DFT results

We ran DFT-PBEsol on lithium nitrate [R-3c] (uniaxial [11-20] strain of +1%) and found that its εs is 7.1.
We ran GFN1-xTB (tight binding) on GeSi7 [P-4m2] and found that its modulus of rigidity (Hill average) is 44.69 GPa, its modulus of elasticity (Hill average) is 113.7 GPa, its c11 is 149.8 GPa, its c12 is 38.66 GPa and its c13 is 61.41 GPa.
We ran SevenNet-0+D3(BJ) (machine-learned potential) on Na3As [Fm-3m] (-0.5% uniaxial strain along [110]) and found that its lowest optical-branch frequency at the BZ center (negative for an imaginary mode) is 89.30 cm-1.
We ran LDA (VWN) on AuCrO2 [R-3m] (under an applied pressure of 10 GPa) and found that its net magnetization is 0.75 μB per atom.
When ZrSiC2 [P3m1] is calculated with DFT (LDA) (remark: doubtful: it includes the strain energy of another functional's geometry), the enthalpy of formation is -0.03 eV per atom.
We ran HSE06@PBE on Ga2YLaO6 [P4/mmm] and found that its computed lowest direct band-gap energy E_dir is 4.893 eV.
When a 2D slab of Cd2Mg2I5Cl3 (+2% in-plane biaxial strain) is calculated with DFT-PBE, the electron affinity is 3.93 eV.
When Cd4HgSe5 [I-4m2] is calculated with PET-MAD-S 1.6 (machine-learned potential), the enthalpy of formation is -0.66 eV per atom.
When MoWSeTe3 [P3m1] (biaxially strained by -0.5% in the (0001) plane) is calculated with rev-vdW-DF2, the cell length a is 3.460 Å, the unit-cell edge length c is 13.84 Å, the theoretical density is 8.582 g/cc, the average nearest-neighbor distance is 2.672 Å, the shortest center-to-vertex distance in the Se coordination polyhedron is 2.565 Å and the longest Se–neighbour distance in the first coordination sphere is 2.565 Å.
We ran GFN1-xTB (tight binding) on Sn5Ge3 [Cm] (ordered Cm structure with 62% unlike-atom pairs) and found that its average volume per atom is 29.6 Å³ per atom.
When PtIr3Ge2Si2 [Amm2] is calculated with DFT-PBE, the average DOS within approximately ±0.2 eV of the Fermi level is 0.506 states/eV per atom.
We ran CHGNet 0.3.0 (machine-learned potential) on GaIn3Se4 [I-42m] (ε_biax = +1% in the (001) plane, all other strains zero) (remark: without LO-TO splitting) and found that its highest-frequency Γ mode without LO–TO splitting is 175 cm-1.
When Al2AgNi [R3m] (biaxially strained by -1.5% in the (0001) plane) is calculated with DFT-r2SCAN, the computed bandgap is 0.00 eV.
When CuPt2Co5 [P3m1] is calculated with DFT-PBE, the net magnetization is 1.11 μB per atom.
When Ni2PtPd [R-3m] is calculated with DFT-PBE, the net magnetization is 0.53 μB per atom.
When copper disulfide [Pnnm] (uniaxial [100] strain of +0.5%) is calculated with DFT-PBE, the computed bandgap is 0.00 eV. Measurements on unstrained CuS2 (pyrite, Pa-3) find a band gap of 0 eV (a metal, no gap).